Task: estimate the DFT (r2SCAN) result for Co at the Ti position (Co_Ti) in TiO₂-II (1 in 8).
Answer: substitution energy E_sub 7.99 eV

Task: estimate the DFT-PBEsol result for Hf at the Ti position (Hf_Ti) in TiSi₃C₄ in Amm2, No. 38 (1 in 6) (remark: doubtful: the cell isn't fully relaxed).
Answer: substitution energy E_sub 0.55 eV

Q: What does DFT (LDA) give for I at the Te position (I_Te) in Y₄As₃Te in P6₃/mmc, No. 194 (1 in 6) (remark: doubtful: it includes the strain energy of another functional's geometry)?
A: The substitution energy E_sub is 0.38 eV.

Q: What does hybrid DFT (HSE06) give for O at the S position (O_S) (4-fold site) in CaBiS₂Br in C2/m, No. 12 (1 in 12)?
A: The substitution energy E_sub is -0.92 eV.